Simulation summary

KAs4O6Br (P6/mmm, no. 191), neutral V(As) defect, 36-atom simulation cell / r²SCAN (remark: doubtful) / theoretical gap between filled and empty levels: 0.349 eV